r2SCAN+rVV10 predicts that a film of MgS(100) on t-HfO2(001), fit 2 has a W_sep of 0.625 J/m2, a d_min (film–substrate) of 2.12 Å and an interfacial dipole of -0.00381 eV.
r²SCAN predicts that RbC9 (space group C2/m) has a shear modulus of elasticity of 72 GPa and a Young's modulus E of 176 GPa.
r2SCAN+rVV10 with HSE06 band edges predicts that BaMoO3(100) on a SrHfO3(010) substrate (remark: this method failed a lab check: a barrier's change between two metals on one substrate) has a Schottky barrier Φn of 1.96 eV and a Schottky barrier Φp of 3.78 eV.
r2SCAN+rVV10 with HSE06 band edges predicts that the LiF(100)/HgF2(100) interface has a VBO (LiF − HgF2) of -0.762 eV and a CBO (LiF − HgF2) of 8.60 eV.
r2SCAN+rVV10 with HSE06 band edges gives the LaOF(101)/InSe(0001) (P6_3/mmc) interface a VBO (LaOF − InSe) of -0.943 eV and a CBO (LaOF − InSe) of 4.33 eV.
r2SCAN+rVV10 predicts that a film of LuMg(100) on hexagonal GaN(10-10), fit 2 has a d_min (film–substrate) of 2.29 Å and an interfacial dipole of -0.505 eV.
r2SCAN+rVV10 predicts that a film of Pt(110) on LaFeO3(100) (remark: this method failed a lab check: work of separation) has a W_sep of 1.98 J/m2.
r2SCAN+rVV10 gives a film of cubic ZnS(110) on Y2O3(110) a W_sep of 1.45 J/m2, a d_min (film–substrate) of 1.94 Å and an interfacial dipole of 2.52 eV.
r2SCAN+rVV10 gives a film of Fe(110) on CaO(100) (remark: this method failed a lab check: work of separation) a W_sep of 1.28 J/m2.
r2SCAN+rVV10 with HSE06 band edges gives Pt(100) on an InN(10-10) substrate, fit 3 (remark: this method failed a lab check: a barrier's change between two metals on one substrate) a Schottky barrier Φn of -0.457 eV and a Schottky barrier Φp of 1.14 eV.
a learned potential, on a structure that the potential relaxed and DFT didn't gives orthorhombic Ti4Pt3Be5 (space group Amm2) a MLIP-relaxed volume (no DFT relaxation) of 12.68 Å³ per atom, an E_f (MLIP energy and geometry, not DFT-relaxed) of -0.588 eV per atom and a ΔE_MLIP vs. competing phases (MLIP-relaxed, not DFT-relaxed) of 63 meV per atom.
r2SCAN+rVV10 gives a film of Ti2O(10-10) on P2O5(100) a d_min (film–substrate) of 1.93 Å and an interfacial dipole of -1.14 eV.
r2SCAN+rVV10 predicts that baddeleyite-structured ZrO2(−111) covered by Cr(110) (remark: this method failed a lab check: a work of adhesion's change between two substrates) has a W_sep of 2.08 J/m2, an interfacial work of adhesion (bounded above by 2γ of the metal) of 2.08 J/m2 and an equilibrium wetting angle θeq of 110 °.
r²SCAN gives tetragonal LiCa2YZr2Ti2O12 (space group P4_2) a ρ of 4.55 g/cm^3 and a cohesive energy of 6.68 eV per atom.
r2SCAN+rVV10 with HSE06 band edges predicts that the rhombohedral Al2O3(11-23)/CdP2(100) interface has a VBO (Al2O3 − CdP2) of -3.03 eV and a CBO (Al2O3 − CdP2) of 3.04 eV.
r2SCAN+rVV10 with HSE06 band edges gives Ta2B(001) on a LiOH(001) substrate (remark: this method failed a lab check: a barrier's change between two metals on one substrate) a Schottky barrier Φn of 1.09 eV and a Schottky barrier Φp of 5.10 eV.
HSE06 + SOC gives the Al0.1875Ga0.8125N–In0.1875Al0.125Ga0.6875N heterointerface on Al0.1875Ga0.8125N(10−10) (remark: this method failed a lab check: barrier for holes) a VBO (Al0.1875Ga0.8125N − In0.1875Al0.125Ga0.6875N) of -0.243 eV.
r²SCAN predicts that tetragonal CsK3Ge9 (space group I4mm) has an enthalpy of formation of -0.15 eV per atom.
r2SCAN+rVV10 with HSE06 band edges gives the PbCl2(001)/Rb2PtS2(001) interface a VBO (PbCl2 − Rb2PtS2) of -2.51 eV and a CBO (PbCl2 − Rb2PtS2) of -0.661 eV.
r2SCAN+rVV10 gives PbFI on MoSi2N4 an interface binding energy of 14.1 meV/Å^2, an interlayer distance of 3.53 Å and an interfacial dipole of 0.0435 eV.
r2SCAN+rVV10 predicts that a film of PdGe(111) on ZrN(100) has a W_sep of 2.03 J/m2, a d_min (film–substrate) of 2.16 Å and a junction contact potential of 2.44 eV.
r2SCAN+rVV10 gives a film of LaGa2(0001) on cubic C(111) a d_min (film–substrate) of 2.53 Å.
a dielectric-dependent hybrid + SOC predicts that the Sr0.5Ca0.5SnO3–NaTaO3 heterointerface on SrTiO3(001) (remark: this method failed a lab check: barrier for electrons) has a CBO (NaTaO3 − Sr0.5Ca0.5SnO3) of -0.192 eV.
r2SCAN+rVV10 predicts that a film of Mg(0001) on PtGe2(110) has a W_sep of 1.50 J/m2, a d_min (film–substrate) of 2.63 Å and a junction contact potential of -0.588 eV.
r²SCAN predicts that tetragonal YRe4Si2 (space group P4_2/mnm) has a net magnetization of 0.00 μB per atom.
r2SCAN+rVV10 gives Fdd2 PtF4(010) on P42/mnm TiO2(101) a W_sep of 1.33 J/m2, a d_min (film–substrate) of 1.76 Å and an interfacial dipole of 4.17 eV.
r²SCAN gives tetragonal MgAl2Te2O10 (space group P4_2/mnm) (partner: Ag(001)) a r2SCAN work of adhesion to Ag(001) of 1.03 J/m2, a r2SCAN wetting ratio with Ag(001) of 0.52 and a specific interfacial energy in contact with silver (001) using the r2SCAN functional of 1.64 J/m2.
r2SCAN+rVV10 with HSE06 band edges gives 1L-WSSe/1L-HfSeS (remark: this method failed a lab check: barrier for holes) a VBO (HfSeS − WSSe) of -0.897 eV.
r2SCAN+rVV10 predicts that a film of ScF3(110) on Bi2TeO5(100) has a W_sep of 0.998 J/m2, a d_min (film–substrate) of 2.15 Å and an interfacial dipole of 2.90 eV.
r²SCAN predicts that orthorhombic CaCo2O4 (space group Cmcm) (remark: the magnetic order is undecided) has a net magnetization of 0.00 μB per atom.
r2SCAN+rVV10 gives a film of ScGe(001) on MgO(100) (remark: this method failed a lab check: work of separation) a W_sep of 0.651 J/m2.
r²SCAN gives monoclinic NbV2W7 (space group P2/m) a mean atomic volume of 15.6 Å³ per atom.